Within ωB97X-D3(BJ), the gas-phase insertion SiHCl3 + SiCl2 → SiHCl2SiCl3 is found to have a Si-Cl distance (reacting bond in the first reactant) of 2.03 Å, a Si-Cl Mayer bond order (reacting bond in the first reactant) of 1.22 and a Hirshfeld charge on the Si in the first reactant of 0.35 e.

Within HISS, oxygen vacancy (V_O) close to the interface between amorphous Hf<sub>0.5</sub>Zr<sub>0.5</sub>O<sub>2</sub> and amorphous SiO<sub>2</sub> (2-coordinated site (all Si) in amorphous SiO<sub>2</sub>, 3.1 Å away from interface 1) (remark: one site in one model; a nearby site is lower; a lower state of another sort isn't counted; not converged with the cell's size; the same calculation in HSE06 missed its lab check) is found to have an effective correlation energy U (charge +1) of -1.27 eV.

Within RPBE//rev-vdW-DF2, the reaction IrO(MeCp)* → IrO* + (MeCp)* on Ir(111) (remark: the path may rise further; only an estimate, as no saddle converged) is found to have an activation barrier from the adsorbed reactant of 0.61 eV.

WTe<sub>2</sub> in Pmn2<sub>1</sub>, No. 31 (crystal structure from r²SCAN, cell edges a, b, c in order of increasing length) was studied in LAK (remark: without dispersion, so weakly bound layers or chains may lie too far apart; its Fermi surface is small, so slight doping could change this greatly), where its ballistic conductance per area (across the (111) plane) equals 0.0351 ×10¹⁵ S/m².

the gas-phase reaction Ge(NEt2)2 → Ge(NHEt)(NEt2) + C2H4 was studied in transition-state theory on r²SCAN-D4//PBE0-D3(BJ) (remark: not checked against measurements), where its log10 of the high-pressure rate constant in s⁻¹ (200 °C) equals -15.1, its log10 of the high-pressure rate constant in s⁻¹ (300 °C) equals -10.1 and its log10 of the high-pressure rate constant in s⁻¹ (400 °C) equals -6.6.

one added water molecule (whole or as two hydroxyls) in amorphous In-Ga-Zn oxide (In:Ga:Zn = 1:3:6) (at a site beside a void where it rests at charge 0 as two hydroxyls, with O bonded to Zn at 1.93 Å, Zn at 1.93 Å, and O bonded to Ga at 1.86 Å, Zn at 1.92 Å, Fermi level at the conduction band minimum, against water vapour) was studied in r2SCAN (remark: a learned potential made the glass; not checked against measurements, and a related check on crystals missed; without dispersion; one site in one model; includes a lasting rearrangement of the glass), where its formation energy (charge 0) equals -1.87 eV.

Within RPBE ΔSCF on r²SCAN+rVV10 geometries, an F atom (bonded to Ta; F-Ta 1.88 Å) of intact adsorbed TaF5 on RuAl(110) (clean surface) (1.00 nm⁻² coverage) (remark: not checked against measurements; a charge-transfer final state, so the main line may lie higher) is found to have a core-level F 1s binding-energy shift (relative to F bonded to Ta in gaseous TaF5, 1.84 Å from its heavy neighbour, after adding the adsorbate-free surface's work function) of -4.61 eV.

the Li–Ti pair (neutral atoms, isolated) (lowest electronic state found, relative to the separated-atom limit) was studied in scalar-relativistic PBE0 (remark: not checked against measurements), where its interaction energy (0.07 Å apart) equals 8448.9 eV, its interaction energy (0.1 Å apart) equals 5009.8 eV, its interaction energy (0.125 Å apart) equals 3537.4 eV, its interaction energy (0.15 Å apart) equals 2629.8 eV, its interaction energy (0.2 Å apart) equals 1594.5 eV and its interaction energy (0.25 Å apart) equals 1029.4 eV.